Mn2CrCGe [I4/mcm] was studied in GGA-PBEsol (remark: doubtful), where its bulk modulus equals 227 GPa.
Within PET-OMAD-S (machine-learned potential), the intermetallic Hf2Pt3(001) surface [I4/mmm, no. 139] (7.3 Å thin film) is found to have a surface energy of 2.0 J/m².
Within r2SCAN meta-GGA, SbTeTi [Immm, no. 71] is found to have a volume of 23 Å³ per atom.
Within GGA-PBEsol, Sn_Pt in a sheet of PtTe2 (platinum ditelluride) (substitution level 1/12) is found to have a substitution energy of 0.6 eV.
A (110)-oriented slab of intermetallic AuZn2Ga (approx. thickness 7 Å, Ni instead of the outermost Au) was studied in HSE06 hybrid DFT (remark: doubtful), where its density of states within about 0.2 eV of the Fermi level equals 0.358 states/eV per atom.
The (110) surface of MgScHfFe [P4mm] (6.5 Å film) was studied in r²SCAN+rVV10, where its work function equals 3.9 eV.
Neutral Ca_Pd (next to 8 Ca and 6 Pd) in intermetallic Ca5Pd4Au [P4/mmm, no. 123] (supercell of 40 atoms) was studied in BEEF-vdW, where its density of states within about 0.4 eV of the Fermi level equals 0.411 states/eV per atom.
Se_O (5-fold site) in lanthanum oxide (LaO2) [C2/m, no. 12] (substitution level 1/36) was studied in HSE06 hybrid DFT, where its calculated widest gap near the Fermi level equals 4.287 eV and its calculated gap between filled and empty levels equals 4.287 eV.
Within optB88-vdW, W_Cu in intermetallic Cu3Sn [P63/mmc, no. 194] (substitution level 1/18) (remark: doubtful: it includes the strain energy of another functional's geometry) is found to have a substitution energy of 2.0 eV.
the intermetallic Ba2PtAl2(11-20) surface [R-3m, no. 166] (6.4 Å thin film) was studied in r2SCAN meta-GGA, where its density of states within about 0.2 eV of the Fermi level equals 0.838 states/eV per atom.
Within r²SCAN+rVV10, a freestanding sheet of GeTe (germanium telluride) [P3m1, no. 156] (layer number N = 1) is found to have a cleavage energy of 0.3 J/m².
Within r2SCAN meta-GGA, Ti_Y (site 1 of 2) in yttrium gallium telluride (Y6GaTe5) [C2/m, no. 12] (substitution level 1/18) is found to have a lattice constant a of 7.516 Å, a lattice constant b of 13.00 Å, a lattice constant c of 7.517 Å, a mean distance from the doped site to its 6 nearest neighbours of 3.046 Å and a change in volume per atom of -0.738 %.